Computed values

Crystal  Case  Method  Remark  Mean size of the quadrupole coupling C_Q of ⁷¹Ga (over all) [MHz]  Mean size of the quadrupole coupling C_Q of ⁷¹Ga (over the 20 bonded to 4 O) [MHz]  Mean size of the quadrupole coupling C_Q of ⁷¹Ga (over the 4 bonded to 5 O) [MHz]
low-density amorphous InGaZnO<sub>4</sub> (5.24 g/cm³)  24 Ga atoms, pristine structure from quench run 1  LAK on r2SCAN geometries  such values missed their lab check; a learned potential made the glass  16.2  16.3  15.5